N5 Sc4 Y1 [#87] / DFT (LDA) (remark: doubtful: it includes the strain energy of another functional's geometry) / heat of formation: -2.23 eV/atom
C1 In1 [#225] / DFT-PBEsol / crystallographic density Dx: 7.819 g/cm3 / mean nearest-neighbour distance: 2.379 Å / a: 4.758 Å / avg. NN distance at the C site (6 neighbors): 2.379 Å
ordered MoVS3.5Se0.5 [#6], -2% uniaxial strain along [001] / PBE+D3(BJ) / calculated electronic band gap: 0.00 eV
Bi1 O6 Sb1 Sr1 [#149] / DFT-PBEsol / hole effective mass (harmonic mean over directions): 3.723 m_e